Simulation summary

According to r2SCAN, interstitial Li complexed with Si on a lattice site in germanium (at the measured lattice, charge +1, C2v symmetry, local vibrational mode: the highest of 6, shared by the defect's Si and Li) has a share of the mode's kinetic energy (on the defect's Si) of 0.46, a share of the mode's kinetic energy (on the defect's Li) of 0.39, a share of the mode's kinetic energy (on a Ge 2.45 Å from the defect's Si, the higher in share of 2 such) of 0.03, a share of the mode's kinetic energy (on a Ge 2.45 Å from the defect's Si, the lower in share of 2 such) of 0.03, a share of the mode's kinetic energy (on a Ge 2.41 Å from the defect's Si) of 0.03 and an angle of the motion from a ⟨100⟩ direction (for the defect's Si) of 5 degrees.
According to PBEsol ΔSCF on r2SCAN+rVV10 geometries, a surface Mg atom (bonded to 5 O, and to N of the adsorbate; 0.2 Å above the adsorbate-free surface's top heavy atom; one of 3 alike) beside intact adsorbed Sn(NMe2)4 on clean (100)-oriented MgO surface (adsorbed at a surface density of 0.71 × 10¹⁴ per cm²) (remark: its lab check passed, but had no case like this; its calibration, in a metal, may not carry over) has a core-level Mg 2p3/2 binding energy (from the vacuum level of the adsorbate-free surface, calibrated to one measured line) of 53.34 eV.